First-principles data

Q: What does LAK on r2SCAN geometries give for an In atom (bonded to 6 O; 3.96 Å from the defect) at an O vacancy (charge 0; the missing O was bonded to 2 Ga and 1 Zn; nearest metals Ga at 1.6 Å, Ga at 1.6 Å, Zn at 2.0 Å, Zn at 3.8 Å and In at 3.8 Å) in amorphous-phase InGaZnO₄ (remark: such values missed their lab check, which had only other elements; a learned potential made the glass)?
A: The indium-115 quadrupolar coupling C_Q is -260 MHz.